First-principles data

Calculations on the (110) surface of La2NSeF (C2/m) (15.1 Å film) with PET-MAD-S 1.6 (machine-learned potential) yield a surface formation energy of 0.93 J/m2.
Calculations on orthorhombic BeHgS₂ (Pmn2₁, No. 31) with PBEsol yield a compression modulus of 72 GPa.
With DD-r2SCANH, we obtain for a Pb_Si center in K2NiF4-type Ca₂SiO₄ (1 of 5 replaced) a theoretical largest eigenvalue gap in the neighborhood of the Fermi level of 6.493 eV and a theoretical energy separation between the highest filled and lowest empty states of 6.493 eV.
Calculations on a neutral H interstitial in Ti2IrGe2 (P4/mnc) (40-atom cell) with r2SCAN yield a density of states within about 0.4 eV of the Fermi energy of 0.635 states/eV per atom.
With HISS+SOC, we obtain for the (0001) surface of hexagonal K₃Bi (P6₃/mmc, No. 194) (10.9 Å thick film) a theoretical band gap of 0.33 eV.
Calculations on a Seᵢ⁰ center in trigonal Sn₄PtSe₁₀ (P3̄m1, No. 164) (cell size N_atoms = 45) with r2SCAN+rVV10 (remark: doubtful: the cells may differ in a second way, such as a distortion that only some of them made, so their differences needn't come from the stated change) yield a displacement d_max of the most displaced host atom of 2.249 Å.
Calculations on the (112̄0) surface of trigonal La₃N₂S (P3̄m1, No. 164) (3.8 Å thick film) with PBEsol yield a vacuum work function of 2.43 eV.
With r2SCAN+rVV10, we obtain for the (100) surface of tetragonal MnAg₃Se₄ (I4̄2m, No. 121) (14.6 Å thick film) (remark: doubtful: it includes the strain energy of another functional's geometry) a surface formation energy of 0.34 J/m2.
Calculations on a N_O center (site 1 of 2) in rhombohedral La₃YO₆ (R3̄, No. 148) (1 of 24 replaced) with PBEsol yield a substitutional energy of 5.62 eV.
With r2SCAN, we obtain for monoclinic VFe₂Pd₂Pt₄ (Cm, No. 8) (remark: doubtful) a theoretical band gap of 0.00 eV.
With vdW-DF3-opt2, we obtain for a Pt_Si center in L12 Ni₃Si (1 of 8 replaced) a density of states within about 0.4 eV of the Fermi energy of 0.919 states/eV per atom.
With mBEEF, we obtain for the (001) surface of tetragonal ScZrTe (P4/nmm, No. 129) (7.9 Å thick film) a vacuum work function of 2.89 eV.